{"formula": "amorphous InGaZnO4 with a low mass density of 5.24 g cm⁻³", "case": "O atom (neighbours Zn at 2.05 Å (which has 4 O), Zn at 2.07 Å (3 O), In at 2.11 Å (5 O), In at 2.18 Å (6 O); 2.71 Å from the defect) at an O vacancy holding two H (charge +1; as two H on metals; the missing O was bonded to 2 Ga and 2 Zn; nearest metals Ga at 1.8 Å, Zn at 2.1 Å, Ga at 2.7 Å, Zn at 3.0 Å and Zn at 3.6 Å)", "xc": "LAK on r²SCAN geometries", "remark": "a learned potential made the glass; the structure isn't a minimum in HSE06; this form is never the stable one in HSE06", "Fermi contact coupling A_iso of ¹⁷O [MHz]": -17.8, "¹⁷O hyperfine principal value (smallest in magnitude) [MHz]": -6.5, "¹⁷O hyperfine principal value (intermediate in magnitude) [MHz]": -6.7, "¹⁷O hyperfine coupling A_zz (largest-magnitude principal value) [MHz]": -40.1}